{"compound": "polar orthorhombic zirconium dioxide", "system": "point defect Nb_Zr", "method": "r²SCAN with HSE06 band edges", "remark": "less sure for a partly filled d or f shell; the host's gap may be too narrow; this method missed its lab check", "(+/0) charge transition level above the VBM [eV]": 3.99, "(+/0) charge transition level below the CBM [eV]": 1.50, "(0/-) charge transition level above the VBM [eV]": 4.37, "(0/-) charge transition level below the CBM [eV]": 1.13}
{"compound": "bare MgO(100)", "system": "Si atom (bonded to 2 H and 2 Cl, and to O of the surface) of intact adsorbed SiH2Cl2, coverage 0.71 per nm²", "method": "HSE06 ΔSCF on r²SCAN+rVV10 geometries", "remark": "not checked against measurements; a bond of the surface opens", "binding-energy shift ΔEB of the Si 2p3/2 level from that of Si bound to 2 H and 2 Cl in gaseous SiH2Cl2 [eV]": -2.55}
{"compound": "alpha-Al2O3", "space_group": "R-3c", "system": "interstitial S, in the lowest form on its migration path", "method": "DFT-HSE06", "remark": "a rival form or path lies close; not checked against measurements", "minimum principal component of the elastic dipole tensor, charge state -2, Fermi level at the valence band maximum (positive for expansion) [eV]": 22.3, "intermediate principal value of the force dipole tensor (elastic dipole, positive for dilation of the crystal) in the -2 charge state, EF at the valence band top [eV]": 44.3, "elastic dipole tensor, max. principal value (q = -2, EF at VBM, > 0 for expansion) [eV]": 56.4}
{"compound": "dissociation of adsorbed NH2NH into adsorbed NHNH and H on F-precovered Ir(111) (13.6 F atoms per nm²)", "system": "1.03 nm² cell", "method": "optB88-vdW//rev-vdW-DF2", "remark": "not checked against measurements", "ΔE of reaction with adsorbates at infinite separation [eV]": 0.37}
{"compound": "an O vacancy in a stack of orthorhombic Hf0.5Zr0.5O2 between W(001) electrodes", "system": "2.0 Å from the electrode's outer plane at interface 1, at a site bonded to 2 Hf + 1 W, 7.5×10¹³ per cm²", "method": "DFT-HSE06", "remark": "one site in one model", "number of electrons transferred from the defect to the electrode (Bader)": 0.81}
{"compound": "ZnInGaO4 (indium gallium zinc oxide)", "space_group": "R3m", "system": "point defect Be_In", "method": "DFT-HSE06", "nearest-neighbour distance dNN of Be (neighbour: O), charge -1 [Å]": 1.65, "Be dopant offset from the lattice site at q = -1 [Å]": 0.80}
{"compound": "the reaction CF3C(O)2CHC(CF3)O* → hfac* + O* on Ru(0001)", "system": "hfac: hexafluoroacetylacetonate", "method": "optB88-vdW//rev-vdW-DF2", "remark": "the same calculation in rev-vdW-DF2 missed its lab check", "activation energy from the adsorbed reactant [eV]": 0.25}
{"compound": "an antiparallel bilayer of MoSe2 in AbA AcA stacking", "system": "sites lettered from the bottom, anions in capitals", "method": "r²SCAN+rVV10", "remark": "not checked against measurements", "stacking energy relative to AbA BaB [meV per unit cell]": 73.02, "interlayer distance between facing atomic planes [Å]": 3.848}
{"compound": "wurtzite GaN with Mg on 16.7% of the cation sites and Si on 16.7% of the cation sites", "system": "(0001) film at +2% biaxial strain, one quasi-random Ga32Mg8Si8N48 cell, single domain", "method": "DFT-PBEsol", "remark": "the same calculation in r2SCAN+rVV10 missed its lab check", "piezoelectric modulus d33,f of a laterally clamped film along the surface normal [pm/V]": 4.05}
{"compound": "a free-standing (101) film of 12 cation layers cut from polar orthorhombic (Pca21) HfO2", "system": "polar axis c, with 1 × (F⁻ added on the positive face and O replaced by F on the negative face) per 36 Å² cell", "method": "r²SCAN+rVV10", "remark": "not checked against measurements", "separation of cation layers 1 and 2 (layer 1 at the face with positive polarization charge) [Å]": 1.655, "separation of cation layers 2 and 3 (layer 1 at the face with positive polarization charge) [Å]": 1.826, "separation of cation layers 3 and 4 (layer 1 at the face with positive polarization charge) [Å]": 1.821, "separation of cation layers 4 and 5 (layer 1 at the face with positive polarization charge) [Å]": 1.809, "separation of cation layers 5 and 6 (layer 1 at the face with positive polarization charge) [Å]": 1.806, "separation of cation layers 6 and 7 (layer 1 at the face with positive polarization charge) [Å]": 1.815}
{"compound": "reaction Co(iPr-amd)2(g) + Al(CH3)3(g) → CoAl(s) + 2 CH3CN(g) + 13/2 C2H4(g) + 2 HCN(g) + 9/2 H2(g)", "system": "iPr-amd: N,N'-diisopropylacetamidinate", "method": "ωB97M-V with measured sublimation enthalpies and rev-vdW-DF2's formation energy of the solid", "remark": "this method missed its lab check", "reaction enthalpy at 298 K [eV]": 9.08}
{"compound": "clean Mo(110) surface", "system": "C atom (in C4F4; bonded to 2 C, and to 3 Mo of the surface) of reacted hexafluorobutadiene (split into C4F4 (on Mo) and 2 × F (on Mo)), coverage 0.89 per nm²", "method": "PBEsol ΔSCF on r²SCAN+rVV10 geometries", "remark": "its lab check passed, but had no case like this; other products may be lower", "binding energy of the C 1s photoemission line (zero at the Fermi level, calibrated using one measured line) [eV]": 283.86}
{"compound": "gas-phase dissociative ionization e⁻ + Ta(iPr)F4 → TaF4 + iPr⁺ + 2 e⁻", "method": "ωB97M-V//ωB97X-D3(BJ)", "remark": "not checked against measurements", "thermochemical threshold at 0 K [eV]": 9.94}
{"compound": "the reaction CH3C(CH2)CH3* → CH3C(CH2)CH2* + H* on Mo/N-terminated β-Mo2N(001)", "method": "harmonic transition-state theory on optB88-vdW//rev-vdW-DF2", "remark": "the same calculation in rev-vdW-DF2 missed its lab check on barriers", "decadic logarithm of the forward rate coefficient in s⁻¹ at 200 °C": 8.8, "decadic logarithm of the forward rate coefficient in s⁻¹ at 300 °C": 9.5, "decadic logarithm of the forward rate coefficient in s⁻¹ at 400 °C": 10.0, "base-10 logarithm of the per-site reverse rate constant in s⁻¹ at 300 °C and unit coverages": 5.4, "log10 of the reaction probability per incident gas molecule at 300 °C": 0.0}
{"compound": "the gas-phase dissociative electron attachment e⁻ + SiF3(NH2) → SiF2(NH2)⁻ + F", "method": "B2GP-PLYP-D3(BJ)//ωB97X-D3(BJ)", "remark": "not checked against measurements", "thermochemical threshold at 0 K [eV]": 5.35}
{"compound": "loss of one Cl atom from adsorbed SiH3Cl to the surface, forming SiH3* and Cl*, on Si-terminated Mo5Si3(110)", "method": "optB88-vdW//rev-vdW-DF2", "remark": "the same calculation in rev-vdW-DF2 missed its lab check; a lower path, on which other bonds change too, may exist; it probably has a faster way to split", "activation energy from the adsorbed reactant [eV]": 1.05, "apparent activation barrier, referenced to the gas-phase reactant [eV]": -0.14}